crystal & space group & functional & calculated band gap [eV] \\
\hline
ZrNiAuAl & P-3m1 & DFT-r2SCAN & 0.00 \\
MgCd$_2$Ga & Cmcm & DFT-r2SCAN & 0.00 \\